Computed values

Q: What does GGA-PBE give for the Re-Ga compound ReGa3 in Cmmm, #65?
A: The cell volume per atom is 19.0 A^3/atom.